Ru2ZrSi (space group Fm-3m), holes in the valence band
functional: HSE06 + spin-orbit coupling
Seebeck coefficient S at T = 900 K and doping concentration 1e+18 cm⁻³: 423 μV K⁻¹
Seebeck coefficient S at T = 900 K and doping concentration 1e+19 cm⁻³: 322 μV K⁻¹
Seebeck coefficient S at T = 900 K and doping concentration 1e+20 cm⁻³: 154 μV K⁻¹